{"compound": "(0001) face of ruthenium with 25% of its hcp hollows filled by oxygen in a 2×2 superstructure", "system": "surface Ru atom (bonded to 9 Ru, and to As of the adsorbate; 1.2 Å below the adsorbate-free surface's top heavy atom) beside intact adsorbed AsH3, areal coverage of 0.99 per square nanometer", "method": "RPBE ΔSCF on r2SCAN+rVV10 geometries", "remark": "its lab check passed, but had no case like this; at best metastable, as a reacted form is lower", "binding energy of the Ru 3d5/2 photoemission line (zero at the Fermi level, calibrated using one measured line) [eV]": 279.66, "ΔBE(Ru 3d5/2) vs. the substrate peak [eV]": -0.34}